Computed values

Calculations on MnRh (space group Pm-3m) (+1% biaxial strain in the (001) plane) with MACE-MPA-0 (machine-learned potential) yield an energy relative to the unstrained cell of 2.014 meV/atom and a mean in-plane stress, positive in tension of 2.302 GPa.
Calculations on orthorhombic MgNa2Se2 (space group Ibam) (-1.2% strain applied along the [001] axis) with DFT-PBEsol yield an energy relative to the unstrained cell of 0.524 meV/atom and a uniaxial stress, positive in tension of -0.385 GPa.
With PBE+D3(BJ), we obtain for trigonal Mo4SSe4Te3 (space group P3m1) (+3% biaxial (0001) strain at constant perpendicular cell length) an energy relative to the unstrained cell of 22.40 meV/atom and a mean in-plane stress, positive in tension of 5.367 GPa.
Calculations on tetragonal CoFeNi2 (space group P4mm) (-2% strain applied along the [001] axis) with EAM (force field) yield an energy relative to the unstrained cell of 0.863 meV/atom and a uniaxial stress, positive in tension of -1.134 GPa.
Calculations on ABW-type AlCsO4Si ([010]–[001] shear strain: +2.4%) with MACE-MPA-0 (machine-learned potential) yield an energy relative to the unstrained cell of 1.473 meV/atom and a shear stress of 1.149 GPa.
Calculations on monoclinic I2O6Zn (space group P2_1) (ε_biax = -1.5% in the (001) plane) with DFT-PBEsol yield an energy relative to the unstrained cell of 1.621 meV/atom and a mean in-plane stress, positive in tension of -1.016 GPa.
With DFT-PBEsol, we obtain for chalcopyrite CuInSe2 (+1.5% biaxial (001) strain at constant perpendicular cell length) an energy relative to the unstrained cell of 4.126 meV/atom and a mean in-plane stress, positive in tension of 1.875 GPa.
With DFT-PBEsol, we obtain for rhombohedral ordered In1.5Al0.5O3 (space group R3) (ε_biax = -2.4% in the (0001) plane) an energy relative to the unstrained cell of 16.04 meV/atom and a mean in-plane stress, positive in tension of -9.443 GPa.
Calculations on hexagonal NTa (space group P6_3/mmc) (ε_biax = -0.5% in the (11-20) plane) with SevenNet-l3i5 (machine-learned potential) yield an energy relative to the unstrained cell of 0.936 meV/atom and a mean in-plane stress, positive in tension of -2.799 GPa.
With SevenNet-0 (machine-learned potential), we obtain for Heusler Ga2IrLi (ε_biax = -3% in the (001) plane) an energy relative to the unstrained cell of -1.289 meV/atom and a mean in-plane stress, positive in tension of 0.482 GPa.
With MACE-MPA-0 (machine-learned potential), we obtain for cubic Au4BiPb (space group F-43m) (+1.6% biaxial (001) strain at constant perpendicular cell length) an energy relative to the unstrained cell of 5.762 meV/atom and a mean in-plane stress, positive in tension of 2.483 GPa.
Calculations on tetragonal BaO3Ti (+0.5% strain applied along the [100] axis) with rigid-ion Morse (force field) (remark: doubtful) yield an energy relative to the unstrained cell of 0.130 meV/atom and a uniaxial stress, positive in tension of 0.648 GPa.
With DFT-PBEsol, we obtain for corundum-type In2O3 (space group R-3c) (-1% biaxial strain in the (0001) plane) an energy relative to the unstrained cell of 2.597 meV/atom and a mean in-plane stress, positive in tension of -3.167 GPa.
Calculations on tetragonal S2Se2TeZn5 (space group I-4m2) (+2% strain applied along the [001] axis) with DFT-PBEsol yield an energy relative to the unstrained cell of 1.274 meV/atom and a uniaxial stress, positive in tension of 0.991 GPa.
Calculations on an isolated sheet of GeSe (uniaxial strain of +0.75% parallel to the shortest primitive vector) with DFT-PBE yield an energy relative to the unstrained cell of 0.211 meV/atom and a uniaxial stress, positive in tension of 0.242 N/m.
Calculations on tetragonal BaO6SrTi2 (space group P4/mmm) (+2.4% axial strain along [100] at fixed cross-section) with DFT-PBEsol yield an energy relative to the unstrained cell of 7.094 meV/atom and a uniaxial stress, positive in tension of 7.612 GPa.